First-principles data

an isolated pair of neutral S and Tc atoms, lowest electronic state found, relative to the separate atoms by scalar-relativistic r2SCAN (remark: not checked against measurements; r2SCAN's free Tc atom has a configuration that isn't the lowest in CCSD(T)) → E_int at R = 1.5 Å 6.397 eV, E_int at R = 1.6 Å 2.112 eV, E_int at R = 1.8 Å -2.888 eV, E_int at R = 2 Å -4.568 eV
isolated system of one neutral phosphorus atom and one neutral scandium atom, lowest potential curve found, separated-atom asymptote set to zero by scalar-relativistic CCSD(T) (remark: not checked against measurements) → E_int at R = 0.15 Å 10958.7 eV, E_int at R = 0.2 Å 6279.5 eV, E_int at R = 0.25 Å 3990.4 eV, E_int at R = 0.35 Å 1886.9 eV, E_int at R = 0.4 Å 1327.7 eV, E_int at R = 0.45 Å 963.7 eV
isolated system of one neutral boron atom and one neutral lead atom, lowest potential curve found, separated-atom asymptote set to zero by scalar-relativistic r2SCAN (remark: not checked against measurements) → E_int at R = 0.5 Å 692.9 eV, E_int at R = 0.6 Å 398.5 eV, E_int at R = 0.7 Å 234.8 eV
isolated system of one neutral lanthanum atom and one neutral iridium atom, lowest potential curve found, separated-atom asymptote set to zero by scalar-relativistic ωB97M-V (remark: not checked against measurements; lacks spin-orbit coupling, which matters here) → E_int at R = 1.1 Å 195.2 eV, E_int at R = 1.2 Å 118.4 eV, E_int at R = 1.3 Å 70.80 eV, E_int at R = 1.4 Å 41.01 eV, E_int at R = 1.5 Å 22.22 eV, E_int at R = 1.6 Å 10.39 eV